Computed values

| Crystal | Space group | Case | Method | Remark | Calculated electronic band gap [eV] | experimental value |
|---|---|---|---|---|---|---|
| Ga5BP6 | Pmm2, no. 25 | at the lattice parameters of Ga5BAs6 | HISS+SOC | - | 2.17 | - |
| zircon-type hafnium silicate | - | - | LDA | - | 5.41 | HfSiO4 (amorphous): band gap = 6.0 eV |
| hexagonal tungsten disilicide | P6222, no. 180 | +2% isotropic strain within the (10-10) plane | optB88-vdW | - | 0.00 | WSi2 (hexagonal, P6222): band gap = 0.4 eV (film, from temperature dependence of resistivity, resistivity versus temperature) |
| indium oxide | R-3, no. 148 | [11-20]–[1-100] shear strain: +0.75% | r2SCAN | - | 1.81 | unstrained In2O3 (Ia-3): band gap = 2.8 eV (indirect) |
| YNbO4 | I41/amd | - | r²SCAN+D3(BJ)-ATM | - | 4.61 | YNbO4 (C2/c): optical gap = 4.3 eV (luminescence excitation spectrum) |
| ZnCu2Sc | Fm-3m, no. 225 | - | HISS | - | 0.00 | - |
| Cu2Ni | I4/mmm, no. 139 | - | HSEsol | - | 0.00 | - |
| Cu3InO2 | P2, no. 3 | - | r2SCAN | - | 0.00 | - |
| MgCa2Te3 | P-3m1, no. 164 | - | evGW0@r²SCAN | - | 3.21 | - |
| WBa2O4 | I4/mmm, no. 139 | - | HSE06 | - | 0.00 | - |
| Cu3N | Pm-3m | +2.4% biaxial strain in the (110) plane, other dimensions held | MS2 | - | 0.26 | unstrained Cu3N (Pm-3m): band gap = 1.75 eV |
| BeCuAgGeS4 | I-4 | on the lattice of BeCuAgGeSe4 | HISS+SOC | - | 1.69 | - |
| Ag2HgGeS2TeSe | P1 | on the lattice of Ag2HgSnS2TeSe | BLYP | - | 0.00 | - |
| MoTi2Nb | Fm-3m, no. 225 | - | WC | - | 0.00 | - |
| AcF2I | P-3m1 | -0.8% uniaxial strain along [1-100] | HISS | - | 5.78 | - |
| CuBaAs | P-6m2, no. 187 | - | rSCAN | - | 0.15 | - |
| Al2Ga3As4Sb | Cm, no. 8 | - | HSE06 | - | 1.52 | - |
| Sn2PbZnP3Sb | P1, no. 1 | - | LAK | - | 0.41 | - |
| Ga4PAs2Sb | P-4m2, no. 115 | - | r2SCAN | - | 0.74 | - |
| Hg4SSeTe2 | P-42m, no. 111 | at the lattice parameters of Cd4SSeTe2 | SCAN0 | doubtful: the run may have ended in a false, metastable or unconverged electronic or spin state | 0.46 | - |
| PbCs2Cl2At2 | I4/mmm, no. 139 | +2% strain applied along the [110] axis | B3LYP | - | 3.43 | - |
| Zn4LaSi3 | P4/mmm, no. 123 | - | HSE06 | - | 0.00 | - |
| CuAgC2 | C2/m, no. 12 | at the lattice parameters of AgCuO2 | SOGGA | - | 0.00 | - |
| HfCuAgSe3 | Cmcm, no. 63 | at the lattice parameters of InCuHfSe3 | r²SCAN-L | - | 0.30 | - |